Simulation summary

When O-deficient site (V_O) with added H close to the a-La2O3/a-HfO2 interface (0.5 Å from interface 1 on the amorphous HfO2 side) is calculated with HSE (remark: one site in one model; the passivant doesn't stay bonded at the defect; this method missed its lab check), the isotropic Hf-177 hyperfine coupling of the atom with the most spin (charge state +2) is 248.7 MHz.
When an O vacancy near the interface of HfO2 on GaAs(110) (2.0 Å into the amorphous HfO2 from interface 1, the upper (110) face of GaAs against HfO2, at a site bonded to 3 Hf) is calculated with HSE (remark: one site in one model; this method missed its lab check), the isotropic Hf-177 hyperfine coupling of the atom with the most spin (charge state -1) is 0.8 MHz.